First-principles data

With DD-RSH-CAM, we obtain for Rh on Ga's site in β-Ga2O3 [C2/m] (on the 4i site with 6 O neighbours at a mean 2.00 Å) (remark: less sure for a partly filled d or f shell; the host's gap may be too wide) a (+/0) defect level above the top of the valence band of 2.28 eV and a (+/0) defect level below the bottom of the conduction band of 3.46 eV.
Calculations on one W-for-Al substitution 1.1 Å deep in Al<sub>3</sub>Ta(110) with Al termination with rev-vdW-DF2 yield a Δz of W from the topmost clean-surface atoms (positive outward) of -1.23 angstrom, a W displacement from the ideal lattice site of 0.18 angstrom, a distance from the tungsten atom to its nearest aluminum neighbor of 2.73 angstrom, a distance from the tungsten atom to its nearest tantalum neighbor of 2.77 angstrom, a Bader net atomic charge Q(W) of -1.59 e and a maximum atomic displacement d<sub>max</sub> in the host of 0.11 angstrom.
Calculations on an Ir<sub>Si</sub> center in alpha-quartz silica (μ<sub>tot</sub>(q = +1) = 0 μB, μ<sub>tot</sub>(q = 0) = 1 μB, q = 0 in a metastable atomic configuration) with DD-r2SCAN yield a (+/0) defect level above the top of the valence band of 3.80 eV and a (+/0) defect level below the bottom of the conduction band of 6.78 eV.
Calculations on cerium-doped tetragonal-phase Hf<sub>0.5</sub>Zr<sub>0.5</sub>O<sub>2</sub> (P42/nmc), doping level 18.8% of cation sites (fully relaxed, single Hf<sub>13</sub>Zr<sub>13</sub>Ce<sub>6</sub>O<sub>64</sub> SQS) with r2SCAN+rVV10 (remark: this method missed its lab check; the tetragonal cell is distorted, and is tetragonal only on average) yield an energy relative to the polar orthorhombic Pca2_1 phase of 5.0 meV per formula unit.
Calculations on heavily doped GaAs (F-43m) with 3.12% substitution of As by Ge ([Ge] = 6.9×10²⁰ cm⁻³) (periodic neutral impurities, r2SCAN lattice of the undoped host, spin-orbit coupling neglected) with TASK on r2SCAN geometries (remark: not checked against measurements) yield a valence-band shift ΔE<sub>v</sub> relative to the undoped crystal, aligned at the host cores of 0.135 eV, an unfolded spectral weight of the valence band maximum of 95 %, a germanium character of the valence band edge of 6.2 %, a doping-induced conduction band edge shift (aligned at the host cores) of 0.068 eV, an unfolded spectral weight of the conduction band minimum of 95 % and a Ge character of the CBM of 0.7 %.
With DFT (PBEsol), we obtain for the Si adatom on TiSi(010) (FeB prototype, Si/Ti termination) (unreconstructed surface) (remark: the same calculation in r2SCAN missed its lab check on pure metals' adatoms; this ideal face wouldn't be stable in equilibrium) an energy barrier to migration parallel to [001] of 1.91 eV and a migration energy barrier transverse to [001] of 0.50 eV.
Calculations on anatase TiO2 with 1 Ca for Ti and 1 O vacancy in 12 formula units (lowest arrangement found, stress-free, space group Cm, the ideal anatase cell's axes a ≤ b) with DFT (PBEsol) (remark: not checked against measurements; includes local shifts around the defects) yield an average a-axis polar displacement of titanium atoms of 0.011 angstrom, an average Ti polar off-centering along b of 0.000 angstrom, an avg. Ti polar shift ∥ c of 0.009 angstrom and an ionic polarisation using formal charges of 1.8 μC/cm².
Calculations on a rutile TiO<sub>2</sub> supercell (8 formula units) with 2 Te substituting for Ti (one SQS supercell relaxed to zero stress, Cm symmetry, parent rutile axes, a ≤ b) with DFT (LDA) (remark: the same calculation in r2SCAN+rVV10 missed its lab check; the cell is polar, so this may be a frozen ferroelectric's response; undoped rutile TiO2 comes out much too soft) yield an ω<sub>soft</sub> (E ∥ a) of 57 cm⁻¹, a soft-mode frequency along the b axis of 57 cm⁻¹, a soft-mode frequency along the c axis of 57 cm⁻¹, a soft-mode fraction of the ionic dielectric tensor component ε<sub>ion</sub>,aa of 0.24, a proportion of the ionic dielectric response along b arising from the soft phonon of 0.24 and a relative weight of the soft mode in the phonon part of the permittivity (E ∥ c) of 0.18.
Calculations on CHCCHC* → CHCCH* + C* on Ir(111) with harmonic transition-state theory on r2SCAN+rVV10//rev-vdW-DF2 (remark: the same calculation in rev-vdW-DF2 missed its lab check on barriers) yield a log10(k<sub>f</sub>/s⁻¹) at 200 °C of -4.2, a log10(k<sub>f</sub>/s⁻¹) at 300 °C of -1.1, a log10(k<sub>f</sub>/s⁻¹) at 400 °C of 1.0 and a log10 of the reverse rate constant in s⁻¹ at 300 °C, per site at unit coverages of -1.1.
Calculations on an In atom (bonded to 6 O at 2.07 to 2.31 Å) in amorphous indium gallium zinc oxide with an atomic ratio of In:Ga:Zn = 4:1:1 (sample 1, generated by quenching, no defect introduced) with HSE06 on r2SCAN geometries (remark: such values missed their lab check, which had only other elements; a learned potential made the glass) yield a QCC C_Q for In-115 of -212 MHz.
Calculations on the Ge(OH)<sub>3</sub>-H + HO<sub>2</sub>⁻ reaction (Ge–H oxidation in water) (with 3 extra water molecules treated explicitly, 1 mol L⁻¹ etchant, oxidation via a multistep mechanism) with ωB97M-V/SMD//B3LYP-D4 (remark: this method missed its lab check) yield a G(reactant complex) − G(separated reactants) at 25 °C of -1.0 kJ/mol, a Gibbs free energy of the first transition state (Ge-O bond formation) relative to the separated reactants at 25 °C of 19.9 kJ/mol, a Gibbs free energy of the intermediate (adduct) relative to the separated reactants at 25 °C of -1.3 kJ/mol and a free energy of the product complex with respect to the isolated reactants at 25 °C of -373.5 kJ/mol.
Calculations on the NH overlayer on ZrSi<sub>2</sub>(021) (Si termination, c < a < b) (A = 0.92 nm²) with RPBE//rev-vdW-DF2 (remark: not checked against measurements; the surface itself rearranges; may be far too high, as forms that rebuild the surface were set aside) yield a mean energy of formation per adsorbate from NH<sub>3</sub>(g) and H<sub>2</sub>(g) at 15.3 per nm² of 0.13 eV and a mean energy of formation per adsorbate from NH<sub>3</sub>(g) and H<sub>2</sub>(g) at 16.4 per nm² of 0.22 eV.
Calculations on an O atom (bonded to 1 Ga and 3 Zn; 2.73 Å from the defect) at interstitial H (charge +1; as a hydroxyl; nearest metals Ga at 2.4 Å, Zn at 2.4 Å, Zn at 2.4 Å, Zn at 2.7 Å and Zn at 2.9 Å) in amorphous gallium zinc oxide with an atomic Ga:Zn ratio of 1:2 with DFT (r2SCAN) (remark: not checked against measurements; a learned potential made the glass; includes a lasting rearrangement of the glass; without the cell's charged background, about 0.2 eV higher per unit of positive charge; with the core hole its sign may differ) yield an O 1s binding energy shift in the initial-state approximation, relative to the O mean in the pristine film of -0.07 eV and an initial-state oxygen 1s core-electron binding energy minus that of the same atom without the defect of -0.01 eV.
Calculations on atomic Cl adsorbed on Si-terminated C54-TiSi2(111) precovered with 7.3 Cl per nm² (1.36 nm² cell) with rev-vdW-DF2 (remark: the surface itself rearranges; an adsorbed state may be short-lived; the layer has a lower arrangement that the search missed; may include a further rebuilding of the surface) yield a shortest interfacial Cl–Si bond, adsorbate Cl to surface Si of 2.09 angstrom.
With r2SCAN on r2SCAN+rVV10 geometries, we obtain for intact adsorbed SiMe3(NMe2) on clean Ge(100)-p(2×2) with buckled dimers (0.78 nm⁻² coverage) an E<sub>vac</sub>(with adsorbate) − E<sub>vac</sub>(without adsorbate) of -1.10 eV.
With HSE06 on r2SCAN geometries, we obtain for an O atom (bonded to 3 In and 1 Ga; 2.75 Å from the defect) at an O vacancy (charge 0; the missing O was bonded to 3 In; nearest metals In at 1.8 Å, In at 1.8 Å, In at 2.1 Å, Ga at 3.6 Å and Zn at 3.7 Å) in amorphous indium gallium zinc oxide with an atomic ratio of In:Ga:Zn = 3:1:2 (remark: such values missed their lab check; a learned potential made the glass) a C_Q (e²qQ/h) of ¹⁷O of -2.92 MHz.